Computed values

MgCdZnS₃ (magnesium cadmium zinc sulfide) (#186) by MACE-MPA-0 (machine-learned potential) => shear modulus (Hill average) 19.46 GPa, Young's modulus (Hill average) 52.35 GPa, elastic constant C11 83.60 GPa, elastic constant C12 45.68 GPa, elastic constant C13 37.22 GPa, elastic constant C33 101.4 GPa
Cs2SCl4Br2 (I4/mmm) by PET-OMat-S (machine-learned potential) => shear modulus (Hill average) 6.57 GPa, Young's modulus (Hill average) 16.45 GPa, elastic constant C11 18.27 GPa, elastic constant C12 7.70 GPa, elastic constant C13 7.92 GPa, elastic constant C33 16.06 GPa
Al5 As3 Se3 (#25) by SevenNet-0 (machine-learned potential) => shear modulus (Hill average) 24.38 GPa, Young's modulus (Hill average) 62.13 GPa, Poisson's ratio (Hill average) 0.275, longitudinal speed of sound in a polycrystal 4.628 km/s, transverse speed of sound in a polycrystal 2.580 km/s, elastic Debye temperature 294.1 K
Sc₂FeAg intermetallic (#123) by SevenNet-0 (machine-learned potential) => shear modulus (Hill average) 11.09 GPa, Young's modulus (Hill average) 31.54 GPa, elastic constant C11 128.3 GPa, elastic constant C12 51.64 GPa, elastic constant C13 47.48 GPa, elastic constant C33 80.23 GPa
Y₃MnAl₃Sn₂ intermetallic (#189) by MACE-MPA-0 (machine-learned potential) => shear modulus (Hill average) 43.66 GPa, Young's modulus (Hill average) 109.6 GPa, elastic constant C11 111.1 GPa, elastic constant C12 47.02 GPa, elastic constant C13 53.40 GPa, elastic constant C33 150.1 GPa
Au₃Cu₂ intermetallic (#166) by PET-OMAD-S (machine-learned potential) => shear modulus (Hill average) 30.48 GPa, Young's modulus (Hill average) 85.94 GPa, elastic constant C11 220.7 GPa, elastic constant C12 153.4 GPa, elastic constant C13 121.0 GPa, elastic constant C33 204.7 GPa
Cu₃GaTe₄ (copper gallium telluride) (#121), on the lattice of Ag3GaTe4 by PET-OMat-S (machine-learned potential) => shear modulus (Hill average) 12.90 GPa, Young's modulus (Hill average) 32.14 GPa, elastic constant C11 32.45 GPa, elastic constant C12 15.37 GPa, elastic constant C13 14.87 GPa, elastic constant C33 34.16 GPa
La₂Ni₃MnSi₄ (lanthanum nickel manganese silicide) (#115), on the lattice of La2Ni3MnGe4 by PET-OMat-S (machine-learned potential) => shear modulus (Hill average) 46.66 GPa, Young's modulus (Hill average) 117.0 GPa, elastic constant C11 139.0 GPa, elastic constant C12 33.40 GPa, elastic constant C13 60.39 GPa, elastic constant C33 125.9 GPa